Computed values

monoclinic SiICl2 (No. 12) by r²SCAN with spin–orbit coupling → valence spin splitting 0.00 meV, valence spin splitting coefficient α 0.00 eV Å, conduction spin splitting 0.00 meV, conduction spin splitting coefficient α 0.00 eV Å